{"formula": "TiO2(112) (I41/amd)/Ruddlesden-Popper Ca3Ti2O7(100)", "xc": "r²SCAN+rVV10", "work of separation [J m⁻²]": 1.60, "closest atomic contact across the interface [Å]": 1.81, "interface dipole barrier [eV]": 3.98}
{"formula": "D03 LaMg3(100)/hexagonal BN(0001), fit 2", "xc": "r²SCAN+rVV10", "remark": "this method failed a lab check: work of separation", "work of separation [J m⁻²]": 0.307}
{"formula": "fcc Ac(100)/zinc-blende AlSb(100)", "xc": "r²SCAN+rVV10", "remark": "this method failed a lab check: work of separation", "work of separation [J m⁻²]": 2.38}
{"formula": "tetragonal CuGaSe2(110)/tetragonal AlGaAs2(100) [zincblende (110)]", "xc": "r²SCAN+rVV10", "work of separation [J m⁻²]": 1.54, "closest atomic contact across the interface [Å]": 2.35, "interface dipole barrier [eV]": 0.0494}
{"formula": "rock-salt KH(100)/mullite-type Bi2Al4O9(001)", "xc": "r²SCAN+rVV10", "work of separation [J m⁻²]": 0.802, "closest atomic contact across the interface [Å]": 1.96, "interface dipole barrier [eV]": -0.814}
{"formula": "hexagonal NbN(10-10)/fcc Cu(100)", "xc": "r²SCAN+rVV10", "work of separation [J m⁻²]": 2.02, "closest atomic contact across the interface [Å]": 2.00, "contact potential Vc [eV]": 0.894}
{"formula": "cubic YN(100)/tetragonal SnO(001)", "xc": "r²SCAN+rVV10", "work of separation [J m⁻²]": 0.411, "closest atomic contact across the interface [Å]": 3.56, "interface dipole barrier [eV]": -0.522}
{"formula": "I4/m Ti5Te4(100) on Pm-3m BaSnO3(110)", "xc": "r²SCAN+rVV10", "remark": "this method failed a lab check: work of separation", "work of separation [J m⁻²]": 1.54}